At the hybrid DFT (HSE06) level, Na$_2$PuO$_3$ (sodium plutonium oxide) (No. 15) shows a calculated band gap of 2.80 eV.